Calculated properties

Formula	System	Method	Remark	Shortest lattice constant [Å]	Middle lattice constant [Å]	Longest lattice constant [Å]	Volume per formula unit [Å³]	Largest displacement from an ideal site [Å]
α-PbO2-type TiO2 with 4 Sb for Ti and 1 Ti vacancy in 16 formula units	lowest in energy of the arrangements tried, cell shape and volume relaxed, space group C2	r²SCAN+rVV10	not checked against measurements; the α-PbO2-type cell's phonons weren't tested	4.580	4.953	5.564	31.55	0.19